DFT results

Mg1 Pb1 S4 Sn1 Zn1 (space group P2/m) was studied in r2SCAN meta-GGA, where its E_form equals -0.80 eV per atom.
Within optB88-vdW, the Ta-Rh compound TaRh5 (space group Cmmm) (remark: doubtful: it includes the strain energy of another functional's geometry) is found to have an E_form of -0.39 eV per atom.
the Cd-Zr-Al compound CdZr2Al (space group P4/mmm) was studied in BEEF-vdW, where its E_form equals -0.30 eV per atom.
Within r2SCAN meta-GGA, Pb3 S1 Se1 Te1 (space group C2/m) is found to have an E_form of -0.60 eV per atom.